First-principles data

With r2SCAN-D4//ωB97X-D3(BJ), we obtain for the gas-phase dissociation AsMe2(SMe) → AsMe2 + SMe (remark: not checked against measurements) a dissociation energy at 0 K of 2.51 eV. Calculations on the gas-phase dissociation Zr(tBu)Cl3 → ZrCl3 + tBu with ωB97M-V//ωB97X-D3(BJ) (remark: not checked against measurements) yield a dissociation energy at 0 K of 2.61 eV. With r2SCAN-D4//ωB97X-D3(BJ), we obtain for the gas-phase dissociation SnCl2(NMe2) → SnCl(NMe2) + Cl (remark: not checked against measurements) a dissociation energy at 0 K of 2.43 eV. With PBE0-D3(BJ)//ωB97X-D3(BJ), we obtain for the reaction GeCl$_2$(NH$_2$)$_2$(g) → GeCl$_2$(NH$_2$)(g) + NH$_2$(g) (remark: not checked against measurements) a dissociation energy at 0 K of 3.47 eV. With PBE0-D3(BJ)//ωB97X-D3(BJ), we obtain for the gas-phase dissociation In(NHMe)3 → In(NHMe)2 + NHMe (remark: not checked against measurements) a dissociation energy at 0 K of 2.49 eV. Calculations on the gas-phase dissociation InMe(NH2)2 → InMe(NH2) + NH2 with PBE0-D3(BJ)//ωB97X-D3(BJ) (remark: not checked against measurements) yield a dissociation energy at 0 K of 3.01 eV. With ωB97M-V//ωB97X-D3(BJ), we obtain for the gas-phase dissociation SiF4(NMe3) → SiF4 + NMe3 (remark: not checked against measurements) a dissociation energy at 0 K of 0.53 eV. With r2SCAN-D4//ωB97X-D3(BJ), we obtain for the gas-phase dissociation AlF3(thf) → AlF3 + THF (thf: tetrahydrofuran) (remark: not checked against measurements) a dissociation energy at 0 K of 1.70 eV. Calculations on the gas-phase dissociation AlCl2(OtBu) → AlCl2 + OtBu with r2SCAN-D4//ωB97X-D3(BJ) (remark: not checked against measurements) yield a dissociation energy at 0 K of 4.66 eV. Calculations on the gas-phase dissociation GaMe2(CH2tBu) → GaMe2 + CH2tBu with r2SCAN-D4//ωB97X-D3(BJ) (remark: not checked against measurements) yield a dissociation energy at 0 K of 2.85 eV. Calculations on the gas-phase dissociation BCl2(NH2) → BCl2 + NH2 with r2SCAN-D4//ωB97X-D3(BJ) (remark: not checked against measurements) yield a dissociation energy at 0 K of 5.45 eV. Calculations on cleavage of the SiHCl$_2$SiCl$_2$–Cl bond in gas-phase Si$_2$HCl$_5$ (parent molecule: pentachlorodisilane) with CCSD(T)//ωB97X-D3(BJ) (remark: not checked against measurements) yield a dissociation energy at 0 K of 4.59 eV. Calculations on the gas-phase dissociation RuCp(CO) → RuCp + CO with PBE0-D3(BJ)//ωB97X-D3(BJ) (remark: not checked against measurements) yield a dissociation energy at 0 K of 2.51 eV. With B2GP-PLYP-D3(BJ)//ωB97X-D3(BJ), we obtain for the gas-phase dissociation ScI → Sc + I (remark: not checked against measurements; includes a large, rough spin-orbit shift; a ground state's spin is unsure) a dissociation energy at 0 K of 3.06 eV. Calculations on the gas-phase dissociation SiCl2(OEt) → SiCl2 + OEt with PBE0-D3(BJ)//ωB97X-D3(BJ) (remark: not checked against measurements; a structure keeps a stray imaginary mode) yield a dissociation energy at 0 K of 2.99 eV. With PBE0-D3(BJ)//ωB97X-D3(BJ), we obtain for the gas-phase dissociation IrOBr3 → IrOBr2 + Br (remark: not checked against measurements) a dissociation energy at 0 K of 1.79 eV.